{"compound": "a-InGaZnO4 (cooling rate 270 K/ps)", "system": "O atom (bonded to 2 In and 2 Zn; 3.13 Å from the defect) at interstitial H (charge +1; as a hydroxyl; nearest metals Zn at 2.4 Å, Zn at 2.6 Å, In at 2.7 Å, Ga at 3.0 Å and In at 3.0 Å)", "method": "DFT (r2SCAN)", "remark": "such values missed their lab check; a learned potential made the glass; includes a lasting rearrangement of the glass", "C_Q (e²qQ/h) of ¹⁷O [MHz]": 2.78, "η (EFG)": 0.58}